DD-RSH-CAM run on Mg3ZnO4 (C2/c), Na substituting for Mg (site 2 of 2), 1 in 12 (remark: doubtful: the k-mesh, or the interpolation on it, may be too coarse) finished: calculated largest energy gap near the Fermi level = 4.992 eV, calculated highest occupied to lowest unoccupied eigenvalue gap = 0.000 eV, total spin magnetic moment of the cell = 0.500 Bohr magnetons, maximum local spin moment = 0.164 Bohr magnetons
vdW-DF-cx run on Ti2MoCo6Ni3 (R3m), neutral Mo-on-Co antisite (next to 6 Co, 1 Mo, 2 Ni and 3 Ti), 36-atom cell finished: density of states within about 0.4 eV of the Fermi energy = 1.013 states/eV per atom
PBEsol run on BaPbUCoO₆ (#216) finished: formation energy per atom = -2.22 eV/atom
BEEF-vdW run on magnesium cobalt nickel carbide (MgCoNi₂C) (#123), neutral Co antisite on the Mg site (CoMg), 30-atom cell finished: density of states within about 0.4 eV of the Fermi energy = 0.752 states/eV per atom, spin polarization near E_F = -18.28 %, total spin magnetic moment of the cell = 4.394 Bohr magnetons, maximum local spin moment = 2.076 Bohr magnetons